[PBE+D3] ordered GaTe0.75Se0.25 [P-6m2, hexagonal] (remark: doubtful: the gap is so narrow that the bands may be crossed or inverted): calculated band-gap energy = 0.09 eV
[AM05] GeMnO3 ilmenite: total magnetic moment per atom = 0.00 μB per atom